Computed values

amorphous InGaZnO4 of low density (4.75 g/cm³), O atom (bonded to 1 In, 1 Ga and 1 Zn at 1.81 to 2.14 Å), defect-free, quenched sample 8 by HSE06 on r2SCAN geometries (remark: such values missed their lab check; a learned potential made the glass) → ¹⁷O C_Q 5.43 MHz